Relaxed structures from a DFT study of Y on Al's site at the threading mixed (a+c) dislocation in AlN (P63mc)

They can include metastable forms and reference structures, such as a clean host or a free molecule. Learned potentials proposed many of the starting structures, and made any amorphous part.

The defect in the dipole's cell (Al335N336Y), relaxed in r2SCAN:
672
Lattice="18.421 -18.8895 1.8583 18.7425 18.8895 -2.6399 0 0 9.9566" pbc="T T T"
N 22.886 11.658 -1.553
N 16.701 11.743 -1.48
Al 27.487 7.224 -1.41
N 19.824 11.697 -1.435
N 15.286 14.509 -1.379
Al 25.933 9.854 -1.269
N 18.455 14.419 -1.263
N 21.544 14.378 -1.293
Al 24.429 7.211 -1.075
Al 13.499 9.944 -1.147
Al 26.038 4.582 -1.033
Al 15.11 7.203 -0.997
Al 22.868 9.874 -1.003
Al 24.453 12.522 -1.025
N 20.373 17.1 -0.993
N 17.29 17.154 -0.988
Al 18.255 7.214 -0.884
Al 21.361 7.203 -0.909
Al 16.651 9.921 -0.945
Al 19.781 9.895 -0.896
Al 15.134 12.657 -0.943
Al 27.871 2.01 -0.756
Al 16.832 4.514 -0.794
Al 19.951 4.518 -0.764
Al 23.023 4.52 -0.834
Al 18.293 12.599 -0.806
Al 21.397 12.571 -0.832
Al 34.465 1.004 -0.676
Al 31.384 1.266 -0.685
Al 24.837 1.848 -0.665
Al 18.679 1.818 -0.572
Al 21.764 1.819 -0.592
Al 16.941 15.33 -0.621
Al 20.055 15.285 -0.592
Al 29.57 -0.488 -0.53
Al 23.588 -0.881 -0.367
Al 26.657 -0.809 -0.372
Al 18.89 18.013 -0.294
Al 25.46 -3.566 -0.092
Al 9.436 0.451 -0.075
N 31.795 4.61 -0.096
N 30.389 -4.28 -0.006
Al 6.544 0.777 0.047
Al 3.484 0.868 0.047
Al 33.41 3.708 0.022
N 7.102 4.417 -0.017
Al 28.649 -3.457 0.129
Al 27.196 -6.242 0.2
Al 13.179 -3.684 0.237
N 8.843 7.104 0.306
Al 5.436 3.538 0.381
N 28.992 4.578 0.4
N 10.378 4.27 0.481
N 27.43 7.239 0.465
N 10.412 9.921 0.467
Al 30.359 -6.126 0.557
N 8.71 -4.664 0.63
Al 8.624 3.433 0.601
N 25.893 9.879 0.615
Al 11.765 -6.373 0.711
Al 7.203 6.21 0.701
N 11.968 7.117 0.658
N 7.166 -7.277 0.79
N 26.025 4.561 0.844
N 24.408 7.211 0.813
N 13.521 9.945 0.77
N 32.621 -1.581 0.898
Al 30.529 3.76 0.924
Al 29.007 6.379 0.878
N 15.125 7.191 0.915
N 22.845 9.888 0.889
N 24.405 12.559 0.862
Al 10.247 -9.011 0.982
Al 10.268 -3.879 0.998
N 13.678 4.409 0.967
Al 10.367 6.124 1.045
N 18.265 7.207 1.019
N 21.359 7.2 0.987
Al 27.467 8.999 1.04
N 16.661 9.922 0.962
N 19.775 9.901 1.003
N 15.153 12.667 0.966
Al 32.213 -3.414 1.088
N 27.917 1.925 1.131
N 16.852 4.493 1.114
N 19.968 4.505 1.136
N 23.032 4.507 1.059
N 18.282 12.612 1.095
N 21.366 12.595 1.065
Al 8.736 -6.412 1.202
N 5.81 -4.576 1.159
N 34.464 1.048 1.23
N 31.365 1.481 1.222
N 24.862 1.823 1.237
Al 11.94 8.973 1.202
N 12.501 1.608 1.33
N 15.606 1.76 1.318
N 18.701 1.799 1.331
N 21.787 1.801 1.309
Al 25.975 6.346 1.32
N 16.906 15.34 1.281
N 20.007 15.317 1.309
N 29.555 -0.552 1.351
Al 27.572 3.715 1.387
Al 13.556 6.256 1.421
Al 24.403 8.986 1.373
Al 13.518 11.781 1.364
N 7.786 -1.969 1.493
N 20.529 -0.909 1.543
N 23.61 -0.902 1.533
N 26.671 -0.848 1.525
Al 12.161 3.436 1.542
Al 22.921 6.306 1.55
Al 15.075 9.02 1.461
Al 22.903 11.652 1.536
N 4.714 -1.837 1.594
N 11.317 -1.335 1.632
N 14.353 -0.999 1.638
N 17.442 -0.921 1.575
Al 34.252 -0.803 1.578
Al 16.712 6.313 1.6
Al 19.834 6.31 1.638
Al 18.218 9.01 1.581
Al 21.327 8.988 1.553
Al 16.689 11.722 1.589
Al 19.824 11.682 1.643
N 18.845 18.048 1.604
N 22.331 -14.383 1.704
N 19.209 -14.331 1.716
Al 7.372 -3.749 1.722
N 22.353 -3.619 1.747
Al 31.313 -0.515 1.747
Al 15.32 3.58 1.721
Al 24.597 3.631 1.656
Al 15.258 14.448 1.681
N 19.251 -3.615 1.763
N 25.485 -3.596 1.817
N 9.411 0.483 1.788
Al 18.447 3.612 1.782
Al 21.54 3.61 1.762
Al 18.437 14.379 1.809
Al 21.532 14.354 1.79
Al 18.823 -17.977 1.917
N 16.105 -14.284 1.859
N 20.941 -11.681 1.868
N 24.089 -11.731 1.931
N 22.558 -9.016 1.939
N 20.947 -6.316 1.884
N 24.074 -6.32 1.927
N 16.178 -3.636 1.87
N 6.554 0.816 1.937
N 3.504 0.895 1.946
Al 26.449 0.981 1.897
Al 29.511 1.287 1.926
N 33.421 3.789 1.875
N 17.834 -11.645 1.964
N 19.437 -8.99 1.961
N 17.849 -6.308 1.968
Al 4.38 -3.646 1.97
N 28.671 -3.477 2.029
Al 14.127 0.831 2.013
Al 17.198 0.896 1.997
Al 20.281 0.904 1.984
Al 23.367 0.915 1.951
N 16.347 -8.98 2.138
N 25.703 -9.023 2.064
N 27.224 -6.259 2.11
N 13.153 -3.761 2.104
Al 33.026 2.001 2.058
Al 17.281 17.091 2.08
Al 20.353 17.068 2.085
Al 20.737 -15.295 2.201
N 14.781 -6.343 2.189
Al 19.022 -1.803 2.217
Al 22.107 -1.802 2.197
Al 25.197 -1.769 2.214
Al 28.291 -1.641 2.221
Al 11.171 0.52 2.176
Al 17.657 -15.256 2.269
N 14.748 -11.623 2.259
Al 15.949 -1.826 2.288
Al 9.48 -1.487 2.33
Al 6.333 -1.019 2.271
Al 3.23 -0.926 2.32
N 5.46 3.572 2.287
Al 19.38 -12.573 2.443
Al 22.483 -12.612 2.42
Al 20.822 -4.506 2.387
Al 23.942 -4.498 2.415
Al 12.898 -1.971 2.396
Al 20.992 -9.898 2.513
N 13.265 -8.975 2.45
Al 19.412 -7.197 2.53
Al 22.515 -7.209 2.503
N 30.408 -6.133 2.479
Al 17.746 -4.505 2.46
N 8.638 3.435 2.49
Al 16.31 -12.533 2.628
Al 17.906 -9.877 2.62
Al 24.114 -9.926 2.56
Al 25.655 -7.192 2.612
N 11.715 -6.345 2.59
Al 27.121 -4.413 2.567
Al 8.188 1.592 2.645
Al 5.106 1.743 2.646
Al 2.023 1.803 2.641
N 7.232 6.228 2.61
N 11.716 -11.6 2.685
Al 16.349 -7.201 2.698
Al 14.721 -4.552 2.657
N 30.434 3.784 2.716
N 28.931 6.413 2.747
Al 27.253 -9.943 2.757
N 10.142 -3.664 2.769
Al 14.837 -9.859 2.881
N 10.199 -8.995 2.862
Al 28.803 -7.118 2.873
Al 31.99 4.676 2.893
N 27.414 8.994 2.926
Al 13.297 -7.21 3.013
N 32.165 -3.438 2.967
Al 7.107 4.377 3.044
N 10.422 6.125 2.968
Al 13.263 -12.508 3.081
N 8.683 -6.362 3.08
Al 11.702 -4.555 3.104
Al 30.429 -4.3 3.079
N 11.974 8.961 3.119
N 27.486 3.659 3.242
N 25.925 6.316 3.21
Al 11.783 -9.851 3.27
N 13.584 6.241 3.332
N 24.365 8.97 3.262
N 13.542 11.788 3.281
N 12.144 3.447 3.434
Al 28.995 4.69 3.415
N 22.883 6.281 3.444
Al 8.814 7.091 3.367
N 15.092 9.017 3.372
N 21.309 8.98 3.449
N 22.887 11.657 3.426
Al 10.258 -7.246 3.452
N 34.225 -0.792 3.464
N 24.538 3.59 3.548
N 16.708 6.298 3.506
N 19.811 6.293 3.538
N 18.216 9.009 3.484
Al 10.384 9.914 3.529
N 16.702 11.737 3.498
N 19.828 11.69 3.543
N 7.275 -3.666 3.588
N 31.289 -0.533 3.609
N 15.299 3.559 3.628
Al 10.424 4.297 3.567
Al 27.471 7.258 3.585
N 15.289 14.492 3.597
Al 8.829 -4.625 3.747
N 18.414 3.586 3.685
N 21.495 3.578 3.66
Al 11.95 7.126 3.718
Al 25.928 9.864 3.71
N 18.464 14.396 3.712
N 21.546 14.375 3.685
N 18.837 -17.943 3.822
N 26.416 0.943 3.792
N 29.526 1.318 3.818
Al 13.498 9.941 3.831
Al 7.214 -7.259 3.885
N 4.314 -3.602 3.862
N 14.101 0.797 3.908
N 17.162 0.862 3.896
N 20.238 0.871 3.885
N 23.321 0.876 3.851
N 33.047 1.995 3.91
Al 24.425 7.212 3.903
Al 32.625 -1.666 3.961
Al 13.655 4.451 4.028
Al 26.052 4.579 3.954
Al 15.11 7.202 3.981
Al 16.651 9.917 4.034
Al 22.867 9.874 3.976
Al 24.452 12.525 3.953
Al 15.135 12.649 4.036
N 17.311 17.096 3.98
N 20.379 17.091 3.986
N 20.76 -15.268 4.1
N 18.981 -1.836 4.116
N 22.068 -1.835 4.097
N 25.164 -1.805 4.114
N 28.255 -1.688 4.113
N 11.152 0.551 4.051
Al 23.025 4.521 4.147
Al 18.255 7.213 4.095
Al 21.361 7.202 4.07
Al 19.782 9.891 4.083
Al 21.398 12.569 4.147
N 17.679 -15.215 4.159
N 15.909 -1.863 4.184
N 9.424 -1.383 4.232
N 6.277 -0.966 4.174
N 3.177 -0.88 4.221
Al 27.871 2.032 4.223
Al 16.832 4.514 4.184
Al 19.952 4.518 4.215
Al 18.297 12.586 4.173
N 19.383 -12.55 4.336
N 22.496 -12.589 4.321
Al 5.824 -4.598 4.256
N 20.793 -4.527 4.287
N 23.928 -4.519 4.322
N 12.88 -2.023 4.275
Al 34.52 0.927 4.307
Al 31.418 1.217 4.318
Al 24.837 1.849 4.321
N 20.988 -9.888 4.412
N 19.389 -7.203 4.426
N 22.507 -7.215 4.406
N 17.705 -4.53 4.353
Al 12.502 1.673 4.4
Al 15.59 1.791 4.393
Al 18.68 1.818 4.407
Al 21.765 1.818 4.387
Al 16.949 15.297 4.356
Al 20.055 15.279 4.385
N 16.312 -12.491 4.512
N 17.889 -9.862 4.511
N 24.125 -9.92 4.467
N 25.665 -7.203 4.525
N 14.661 -4.584 4.541
N 27.123 -4.444 4.483
Al 29.565 -0.488 4.497
N 8.139 1.655 4.536
N 1.986 1.847 4.54
N 5.068 1.79 4.546
Al 17.361 -17.026 4.551
N 16.309 -7.206 4.585
Al 7.734 -2.044 4.592
Al 20.508 -0.89 4.62
Al 23.589 -0.881 4.612
Al 26.657 -0.805 4.61
N 27.28 -9.953 4.673
Al 4.685 -1.87 4.671
Al 11.288 -1.215 4.726
Al 14.34 -0.955 4.713
Al 17.426 -0.896 4.652
Al 18.887 18.002 4.677
Al 19.265 -14.363 4.788
Al 22.357 -14.412 4.775
N 14.809 -9.841 4.766
N 28.835 -7.135 4.791
Al 19.238 -3.595 4.841
Al 22.333 -3.6 4.821
Al 33.529 3.648 4.8
N 31.984 4.684 4.808
Al 20.959 -11.692 4.946
N 13.242 -7.229 4.898
Al 25.461 -3.565 4.888
Al 9.438 0.451 4.903
Al 16.261 -14.28 4.978
N 13.259 -12.46 4.965
Al 24.085 -11.743 4.999
Al 19.452 -8.983 5.043
Al 22.554 -9.012 5.014
Al 20.941 -6.301 4.962
Al 24.056 -6.303 5
N 11.619 -4.631 4.972
N 30.392 -4.285 4.973
Al 16.178 -3.607 4.954
Al 6.548 0.775 5.026
Al 3.493 0.865 5.027
N 7.108 4.418 4.96
Al 17.884 -11.648 5.053
N 11.738 -9.854 5.149
Al 25.683 -9.022 5.132
Al 17.857 -6.29 5.05
Al 28.652 -3.457 5.113
Al 16.38 -8.966 5.22
Al 27.196 -6.242 5.179
Al 13.18 -3.682 5.214
N 28.902 4.722 5.25
Al 14.843 -11.601 5.345
N 10.2 -7.269 5.331
Al 14.804 -6.317 5.283
N 8.845 7.105 5.284
Al 5.445 3.538 5.359
N 10.413 9.923 5.445
Al 13.314 -8.976 5.548
Al 30.359 -6.13 5.536
Al 30.451 3.877 5.478
N 10.381 4.271 5.46
N 27.43 7.271 5.469
N 8.711 -4.663 5.608
Al 8.628 3.433 5.58
N 11.969 7.118 5.636
N 25.888 9.89 5.595
Al 11.766 -6.37 5.688
Al 7.206 6.211 5.679
N 13.522 9.947 5.748
Al 11.766 -11.598 5.763
N 7.164 -7.27 5.767
N 26.053 4.557 5.834
N 24.406 7.213 5.789
N 24.403 12.564 5.841
N 32.617 -1.612 5.866
N 13.679 4.41 5.945
Al 29.011 6.428 5.883
N 15.125 7.192 5.894
N 16.661 9.923 5.941
N 22.844 9.89 5.868
N 15.153 12.67 5.946
Al 10.248 -9.009 5.956
Al 10.268 -3.877 5.976
N 23.039 4.508 6.038
Al 10.368 6.125 6.024
N 18.265 7.207 5.998
N 21.36 7.2 5.966
Al 27.464 9.024 6.027
N 19.774 9.903 5.982
N 21.364 12.597 6.043
N 5.81 -4.574 6.137
Al 32.21 -3.428 6.059
N 27.916 1.96 6.094
N 16.853 4.494 6.092
N 19.97 4.505 6.115
N 18.28 12.617 6.076
Al 8.737 -6.411 6.179
N 34.592 0.882 6.189
N 31.495 1.322 6.209
N 24.864 1.82 6.217
Al 11.941 8.974 6.181
N 12.501 1.609 6.308
N 15.607 1.76 6.296
N 18.702 1.799 6.309
N 21.789 1.801 6.287
Al 25.974 6.348 6.292
Al 13.517 11.784 6.343
N 20.004 15.318 6.287
N 16.899 15.353 6.264
N 17.331 -16.99 6.448
N 29.545 -0.511 6.351
Al 27.644 3.755 6.398
Al 13.557 6.257 6.4
Al 15.075 9.021 6.44
Al 24.402 8.988 6.351
N 7.786 -1.969 6.471
N 20.529 -0.908 6.521
N 23.608 -0.902 6.511
N 26.665 -0.839 6.5
Al 12.162 3.437 6.521
Al 22.923 6.306 6.529
Al 21.327 8.989 6.532
Al 22.902 11.654 6.514
N 4.715 -1.837 6.572
N 11.317 -1.334 6.61
N 14.354 -0.998 6.616
N 17.442 -0.92 6.553
Al 34.266 -0.892 6.559
Al 24.612 3.63 6.629
Al 16.712 6.313 6.579
Al 19.835 6.311 6.617
Al 18.217 9.011 6.56
Al 16.688 11.724 6.569
Al 19.822 11.685 6.623
N 18.838 18.05 6.579
N 22.346 -14.381 6.677
N 19.248 -14.327 6.678
Al 7.372 -3.749 6.701
N 19.252 -3.613 6.741
N 22.353 -3.619 6.725
Al 31.299 -0.517 6.74
Al 15.321 3.58 6.7
Al 21.545 3.61 6.739
Al 15.254 14.455 6.661
N 16.229 -14.239 6.833
N 20.951 -11.678 6.846
N 16.179 -3.634 6.848
N 25.486 -3.592 6.795
N 9.412 0.483 6.766
Al 18.448 3.612 6.76
Al 18.432 14.39 6.789
Al 21.529 14.356 6.768
Al 18.843 -17.982 6.904
N 24.094 -11.729 6.908
N 17.856 -11.633 6.946
N 19.444 -8.984 6.939
N 22.562 -9.014 6.917
N 17.853 -6.302 6.945
N 20.949 -6.314 6.862
N 24.075 -6.318 6.905
Al 4.38 -3.645 6.948
N 6.558 0.816 6.915
N 3.514 0.893 6.925
Al 23.371 0.916 6.929
Al 26.477 0.999 6.862
Al 29.625 1.545 6.921
Al 33.167 1.843 6.908
N 25.705 -9.021 7.042
N 28.673 -3.467 7.01
Al 14.128 0.832 6.991
Al 17.198 0.896 6.975
Al 20.282 0.905 6.962
N 16.358 -8.966 7.109
N 27.225 -6.255 7.088
N 13.154 -3.759 7.082
Al 17.27 17.12 7.068
Al 20.347 17.072 7.06
Al 20.76 -15.293 7.176
N 14.801 -11.581 7.226
N 14.783 -6.339 7.168
Al 19.022 -1.802 7.195
Al 22.106 -1.801 7.175
Al 25.198 -1.762 7.191
Al 28.295 -1.615 7.187
Al 6.334 -1.019 7.25
Al 11.171 0.52 7.154
Al 17.718 -15.249 7.256
Al 15.95 -1.825 7.266
Al 9.481 -1.487 7.308
Al 3.229 -0.926 7.298
N 30.167 3.522 7.261
N 5.475 3.572 7.267
Al 19.394 -12.574 7.418
Al 22.49 -12.612 7.398
N 13.272 -8.97 7.435
Al 17.747 -4.502 7.438
Al 20.823 -4.505 7.365
Al 23.944 -4.495 7.392
Al 12.899 -1.969 7.374
Al 20.996 -9.896 7.49
Al 24.116 -9.925 7.538
Al 19.414 -7.194 7.508
Al 22.516 -7.207 7.481
N 30.408 -6.131 7.458
Al 27.123 -4.407 7.543
N 8.646 3.436 7.471
Al 16.34 -12.525 7.615
N 11.714 -11.585 7.634
Al 17.913 -9.869 7.596
Al 25.656 -7.19 7.59
N 11.716 -6.341 7.567
Al 14.721 -4.549 7.636
Al 8.19 1.592 7.624
Al 5.11 1.743 7.624
Al 2.03 1.804 7.617
N 7.235 6.228 7.589
Al 27.254 -9.942 7.735
Al 16.354 -7.193 7.675
N 10.142 -3.661 7.747
Y 32.084 4.392 7.687
N 10.201 -8.987 7.836
N 28.98 6.318 7.775
Al 14.857 -9.834 7.866
Al 28.803 -7.116 7.851
N 32.162 -3.434 7.946
N 10.423 6.126 7.947
N 27.423 8.976 7.909
Al 13.312 -12.417 8.017
Al 13.298 -7.204 7.993
Al 7.112 4.377 8.024
N 8.682 -6.358 8.058
Al 11.703 -4.552 8.082
Al 30.425 -4.294 8.055
N 11.975 8.962 8.097
Al 11.784 -9.845 8.25
N 25.921 6.312 8.177
N 24.365 8.969 8.24
N 27.489 3.661 8.277
N 13.584 6.242 8.31
Al 8.815 7.092 8.346
N 13.543 11.792 8.26
Al 10.259 -7.241 8.429
N 12.143 3.447 8.413
N 22.884 6.282 8.424
N 15.092 9.019 8.35
N 21.308 8.983 8.428
N 34.204 -0.768 8.461
N 24.532 3.587 8.52
Al 10.423 4.296 8.544
Al 29.079 4.554 8.469
N 16.708 6.299 8.484
N 19.811 6.294 8.517
N 18.216 9.011 8.463
Al 10.385 9.916 8.507
N 7.274 -3.664 8.567
N 31.293 -0.52 8.618
N 15.299 3.559 8.606
N 21.493 3.578 8.638
Al 8.829 -4.622 8.725
N 18.413 3.586 8.663
Al 11.951 7.127 8.697
N 18.869 -17.96 8.801
N 4.312 -3.599 8.841
N 23.32 0.875 8.831
N 26.415 0.938 8.77
N 29.526 1.329 8.806
N 32.993 2.108 8.828
Al 7.211 -7.252 8.866
Al 32.621 -1.659 8.946
N 14.101 0.797 8.886
N 17.162 0.862 8.874
N 20.238 0.871 8.863
N 11.152 0.551 9.029
Al 13.655 4.451 9.006
N 20.8 -15.269 9.079
N 17.803 -15.237 9.142
N 18.981 -1.835 9.094
N 22.068 -1.835 9.076
N 25.163 -1.806 9.093
N 28.252 -1.688 9.087
N 15.03 -15.385 9.21
Al 5.822 -4.595 9.235
N 15.908 -1.864 9.162
N 9.422 -1.382 9.21
N 6.274 -0.965 9.153
N 3.173 -0.879 9.199
N 19.396 -12.551 9.317
N 22.503 -12.588 9.301
N 17.705 -4.529 9.332
N 20.793 -4.528 9.266
N 23.927 -4.519 9.3
N 12.879 -2.024 9.254
N 20.991 -9.887 9.39
N 24.127 -9.919 9.446
N 19.388 -7.204 9.405
N 22.507 -7.214 9.385
Al 12.502 1.673 9.378
Al 15.59 1.791 9.371
Al 17.376 -17.039 9.506
N 16.316 -12.531 9.506
N 17.89 -9.869 9.489
N 25.666 -7.203 9.503
N 14.66 -4.585 9.52
N 27.121 -4.443 9.46
N 8.136 1.655 9.515
N 1.974 1.848 9.519
N 5.063 1.791 9.524
N 16.312 -7.204 9.564
Al 7.733 -2.043 9.57
Al 4.682 -1.868 9.649
Al 17.425 -0.896 9.631
Al 20.508 -0.89 9.598
N 27.281 -9.952 9.652
Al 11.287 -1.215 9.705
Al 14.339 -0.955 9.692
Al 19.316 -14.363 9.777
Al 22.375 -14.412 9.756
N 14.825 -9.833 9.751
N 28.836 -7.133 9.77
Al 19.238 -3.595 9.82
Al 22.332 -3.6 9.799
Al 16.34 -14.35 9.907
N 13.251 -12.36 9.866
Al 20.966 -11.689 9.925
N 13.24 -7.231 9.876
Al 20.94 -6.302 9.94
Al 16.177 -3.608 9.933
Al 17.886 -11.658 10.029
Al 24.089 -11.742 9.978
Al 19.452 -8.986 10.02
Al 22.555 -9.011 9.992
Al 17.858 -6.289 10.03
Al 24.056 -6.303 9.978
N 11.618 -4.633 9.951
N 11.724 -9.86 10.133
Al 25.684 -9.021 10.11
Al 16.388 -8.963 10.205
Al 14.839 -11.6 10.322
N 10.197 -7.271 10.31
Al 14.803 -6.32 10.261
Al 13.311 -8.983 10.522
Al 11.791 -11.607 10.76
N 17.309 -16.99 11.415
